DFT results

SiGe4C (P3m1, No. 156) was studied in HSE06, where its lowest optical phonon at the zone centre (negative if imaginary) equals 68.90 cm⁻¹.

Within PBEsol, InPtTi6 (Pm-3, No. 200) is found to have a lowest optical phonon at the zone centre (negative if imaginary) of 107.2 cm⁻¹, an electron-phonon coupling constant λ of 0.550 and an electrons' mean free path at 300 K of 2.228 nm.

HfSn3O8 (P2/m) was studied in PBEsol, where its lowest optical phonon at the zone centre (negative if imaginary) equals 89.03 cm⁻¹, its mean lattice thermal conductivity at 300 K equals 24.24 W/(m K) and its mean lattice thermal conductivity at 300 K with a single isotope of each element equals 24.89 W/(m K).

Within HSEsol, GaHfSc2 (P4/mmm, No. 123) is found to have a lowest optical phonon at the zone centre (negative if imaginary) of 104.3 cm⁻¹.

Within PBEsol, Al6N5P (P31m, No. 157) ((0001) biaxial strain, ε = +2.4%) is found to have a lowest optical phonon at the zone centre (negative if imaginary) of 200.0 cm⁻¹, a mean lattice thermal conductivity at 300 K of 49.30 W/(m K), a lattice thermal conductivity across the c axis at 300 K of 45.60 W/(m K), a lattice thermal conductivity along the c axis at 300 K of 56.69 W/(m K) and a mean lattice thermal conductivity at 300 K with a single isotope of each element of 49.31 W/(m K).

M-YTaO4 (C2/c) was studied in r2SCAN, where its lowest optical phonon at the zone centre (negative if imaginary) equals 114.5 cm⁻¹, its mean electronic relative permittivity equals 4.288 and its long-wavelength refractive index (mean over directions) equals 2.071.

Within HSE06, RuZr2Si2 (Immm, No. 71) (-1% [001] uniaxial strain) is found to have a lowest optical phonon at the zone centre (negative if imaginary) of 154.4 cm⁻¹.

Within PBEsol, HgCu2SiSTe2Se (Cm, No. 8) (+3.6% [001]/[010] shear strain) is found to have a lowest optical phonon at the zone centre (negative if imaginary) of 23.01 cm⁻¹.